First-principles data

Within DFT (r2SCAN), orthorhombic SnGeSi₆O₁₆ (Fmmm) (remark: doubtful: it includes the strain energy of another functional's geometry) is found to have an enthalpy of mixing ΔH_mix from the Pmmm end members GeSi₃O₈ and SnSi₃O₈ of -1.568 meV atom⁻¹.